Calculated properties

ligand-exchange pathway from RhCl3 + AlI3 to RhCl2I + AlClI2 in the gas phase; ωB97M-V//ωB97X-D3(BJ) (remark: not checked against measurements; a ground state's spin is unsure); ΔH_rxn at 298 K -61.2 kJ/mol; ΔG of reaction at 100 °C and 1 bar -70.0 kJ/mol; ΔG of reaction at 200 °C and 1 bar -72.5 kJ/mol; ΔG of reaction at 300 °C and 1 bar -75.1 kJ/mol; ΔG of reaction at 400 °C and 1 bar -77.7 kJ/mol
gas-phase reaction Nb(OiPr)5 → Nb(OH)(OiPr)4 + propene; PBE0-D3(BJ) (remark: not checked against measurements); enthalpy of reaction at 298 K 74.4 kJ/mol; entropy of reaction at 298 K and 1 bar 179 J/(mol K)
the gas-phase ligand exchange Pt(acac)2 + BH3 → PtH(acac) + BH2OC(CH3)(CHC(CH3)(O)), acac: acetylacetonate; ωB97M-V//ωB97X-D3(BJ) (remark: not checked against measurements); ΔH_rxn at 298 K -20.0 kJ/mol; ΔG of reaction at 100 °C and 1 bar -46.4 kJ/mol; ΔG of reaction at 200 °C and 1 bar -53.7 kJ/mol; ΔG of reaction at 300 °C and 1 bar -61.0 kJ/mol; ΔG of reaction at 400 °C and 1 bar -68.2 kJ/mol
ligand-exchange pathway from Ga(CH3)3 + SiH2Cl2 to GaH(CH3)2 + SiHCl2CH3 in the gas phase; CCSD(T)//ωB97X-D3(BJ) (remark: not checked against measurements); ΔH_rxn at 298 K -21.3 kJ/mol
gas-phase reaction SiH3CH2CHCH2 → CH2CCH2 + SiH4; PBE0-D3(BJ) (remark: not checked against measurements); enthalpy of reaction at 298 K 164.9 kJ/mol; entropy of reaction at 298 K and 1 bar 124 J/(mol K)
gas-phase conversion of the N,N'-dimethylacetamidinate complex Ir(Me-amd)(CO)2 to IrH(Me-amd)(NH2)(CO)2 by oxidative addition of NH3, Me-amd: N,N'-dimethylacetamidinate; r2SCAN-D4//ωB97X-D3(BJ) (remark: the same calculation in ωB97M-V missed its lab check on transition metals' reaction enthalpies); ΔH_rxn at 298 K 30.2 kJ/mol
the gas-phase reaction CoCp(CO) + Si(NH2)4 → CoH(NHSi(NH2)3)Cp(CO), second reactant: a molecular model of an amino group; surface modeled: silicon nitride; r2SCAN-D4//ωB97X-D3(BJ) (remark: not checked against measurements); ΔH_rxn at 298 K 12.5 kJ/mol
gas-phase reaction Al(CH3)3 + cyclo[OSiH2OSiH2OSiH2OSiH2] → Al(OSiH2OSiH2OSiH2OSiH2CH3)(CH3)2, second reactant: a molecular model of a siloxane ring of four Si; surface modeled: silica; PBE0-D3(BJ)//ωB97X-D3(BJ) (remark: not checked against measurements; the new group bends back onto the metal, which a surface may not allow); ΔH_rxn at 298 K -124.3 kJ/mol